{"formula": "baddeleyite-type hafnium oxide", "case": "niobium–vacancy complex (NbHf–VO), O site, CN = 4 (Hf), d_avg = 2.20 Å, M = 2 μB (q = -1), 1 μB (q = -2)", "xc": "DFT-r2SCAN", "remark": "such energies were too low in their lab check", "vertical optical ionization energy, electron to the conduction band, initial charge state -2 [eV]": 0.83}